1. transition state of the gas-phase reaction MoH2Cp2 + Si(OH)(OSiH3)3 → MoH(OSi(OSiH3)3)Cp2 + H2, singlet path; second reactant: a molecular model of a lone silanol; surface modeled: silica: ωB97X-D3(BJ) Mo-H distance (breaking bond) 2.34 Å, Mayer bond order (MBO) of the Mo–H bond being broken 0.23, H-O distance (breaking bond) 1.78 Å, Mayer bond order (MBO) of the H–O bond being broken 0.02, Mo-O distance (forming bond) 2.76 Å, Mayer bond order between the bond-forming Mo and O atoms 0.17
2. gaseous MoHBr4: PBE0-D3(BJ) Mo-H bond length (central atom to ligand) 1.645 Å, shortest Mo–Br bond distance between the central atom and a ligand 2.362 Å, longest Mo–Br coordination distance at the Mo center 2.413 Å, q(Mo) of the central atom, IAO 0.91 e, Bader charge of the central Mo atom 1.65 e
3. reactant complex of the gas-phase ligand exchange MoH2Cp2 + Zn(C2H5)2 → MoH(C2H5)Cp2 + ZnH(C2H5), in the singlet electronic state: ωB97X-D3(BJ) interatomic distance R(Mo-H) for the bond cleaved during the reaction 1.69 Å, Mayer bond order (MBO) of the Mo–H bond cleaved during the reaction 0.75, interatomic distance R(Zn-C) for the bond cleaved during the reaction 2.00 Å, Mayer bond order (MBO) of the Zn–C bond cleaved during the reaction 0.93, Mo–C distance (bond formed in the reaction) 4.17 Å, Mayer bond order (MBO) of the Mo–C bond created during the reaction 0.00
4. gaseous MoHF2⁻, quintet, anion of: difluorohydridomolybdenum: ωB97X-D3(BJ) Mo–H separation 1.750 Å, center-to-ligand Mo-F separation 2.031 Å, angle F-Mo-F 149 °, min ∠F-Mo-H 95 °, maximum F-Mo-H angle 116 °